DFT results

At the SevenNet-0 (machine-learned potential) level, ScGaAl2N4 (C2/m, #12) shows an average volume per atom of 9.5 A^3/atom.

At the PBEsol level, Pb4ZnSeTe4 (I4/mmm, #139) (remark: without LO-TO splitting) shows a highest-frequency Γ mode without LO–TO splitting of 198 cm⁻¹.

At the MACE-MPA-0 (machine-learned potential) level, Ti2Ta2Ru2Co3Ni3 (Cm, #8) (remark: without LO-TO splitting) shows a highest-frequency Γ mode without LO–TO splitting of 359 cm⁻¹.

According to HSE03, B5PAs2Sb2 (Imm2, #44) has a calculated direct band gap of 0.837 eV.

According to LDA, SrCd3Ga2 (P6/mmm, #191) has a calculated band-gap energy of 0.00 eV.

At the HLE17 level, Mg2AsN3 (Cmc21, #36) (shear strain of +2.25% between the [100] and [001] directions) shows an absorption edge at α = 10 μm⁻¹ of 4.376 eV, a reflectance R at λ = 589 nm of 13.18 %, a refractive index at 589 nm of 2.140, an extinction coefficient k at 589 nm of 0.000, a refractive index at 193 nm of 2.631 and an extinction coefficient k at 193 nm of 0.695.

At the PBEsol level, Nb6GaSn (Pm-3, #200) (cell parameters taken from Nb6GaGe) shows a density of electronic states g(E) within roughly 0.2 eV on either side of the Fermi level of 1.390 states/eV per atom.

At the rSCAN level, SnZrSe2Te2 (Cm, #8) shows a density of electronic states g(E) within roughly 0.2 eV on either side of the Fermi level of 0.242 states/eV per atom.

At the rev-vdW-DF2 level, TiSnS2Te2 (P-3m1, #164) (remark: doubtful: it relaxed to a cell whose proportions differ from the given one's by over 8%) shows a reflectance R at λ = 589 nm of 43.93 %, a refractive index at 589 nm of 2.713, an extinction coefficient k at 589 nm of 2.360, a refractive index at 193 nm of 0.710 and an extinction coefficient k at 193 nm of 1.946.

At the PBEsol level, BaTiS4 (C2/c, #15) (under biaxial strain of -2% in the (100) plane) shows an average volume per atom of 26.1 A^3/atom.

According to PBEsol, Sm2NiSnO6 (P4/mmm, #123) has a net magnetic moment μ of 1.06 μB/atom.

At the PBEsol level, KTi2F7 (Cmmm, #65) shows a net magnetic moment μ of 0.20 μB/atom.

According to PBEsol+D3(BJ), In2PAs (P-4m2, #115) (remark: without LO-TO splitting) has a highest-frequency Γ mode without LO–TO splitting of 311 cm⁻¹.

At the r²SCAN level, Ti8Ge (I4/mmm, #139) (under uniaxial strain of +2% in the [110] direction) shows a strain averaged over the two transverse directions of -0.765 %.

At the BEEF-vdW level, FrKCuAuTe2 (P3m1, #156) shows a calculated band-gap energy of 0.00 eV.

According to r²SCAN, BaCaAl4Se4Te4 (C222, #21) has an absorption edge at α = 10 μm⁻¹ of 3.421 eV, a reflectance R at λ = 589 nm of 20.48 %, a refractive index at 589 nm of 2.654, an extinction coefficient k at 589 nm of 0.000, a refractive index at 193 nm of 1.828 and an extinction coefficient k at 193 nm of 2.104.